[r²SCAN] half-Heusler ZrRhBi: averaged LO-phonon energy E_LO = 28 meV
[r2SCAN+rVV10 and r2SCAN] Cs₃BP₂ [C2/c, no. 15]: averaged LO-phonon energy E_LO = 20 meV
[r²SCAN] ZB GaAs: averaged LO-phonon energy E_LO = 36 meV
[r²SCAN] Sr2GaNbO6 [I4/m]: averaged LO-phonon energy E_LO = 74 meV
[r²SCAN] chalcopyrite CuBSe2 [I-42d]: averaged LO-phonon energy E_LO = 49 meV
[r2SCAN+rVV10 and r2SCAN] CsYZnSe₃ [Cmcm, no. 63]: averaged LO-phonon energy E_LO = 23 meV
[r2SCAN+rVV10 and r2SCAN] Tm₂MgSe₄ [Fd3̄m, no. 227]: averaged LO-phonon energy E_LO = 28 meV
[r²SCAN] GaZrSbO6 [P42nm]: averaged LO-phonon energy E_LO = 76 meV
[r2SCAN+rVV10 and r2SCAN] MgCdTeSe [R3m]: averaged LO-phonon energy E_LO = 29 meV
[r2SCAN+rVV10 and r2SCAN] Ge2SiSe4 [P21/c]: averaged LO-phonon energy E_LO = 19 meV
[r2SCAN+rVV10 and r2SCAN] ordered Ba₂AuAs₀.₅P₀.₅ [P2/m, no. 10]: averaged LO-phonon energy E_LO = 22 meV
[r2SCAN+rVV10 and r2SCAN] PbIF [P4/nmm]: averaged LO-phonon energy E_LO = 21 meV
[r²SCAN] BaSrMgTeO₆ [F4̄3m, no. 216]: averaged LO-phonon energy E_LO = 55 meV
[r2SCAN+rVV10 and r2SCAN] ZrSe2 [R-3m]: averaged LO-phonon energy E_LO = 27 meV
[r²SCAN] B [Pnnm, no. 58]: averaged LO-phonon energy E_LO = 52 meV
[r²SCAN] BaNb₄O₁₁ [P6₃22, no. 182]: averaged LO-phonon energy E_LO = 79 meV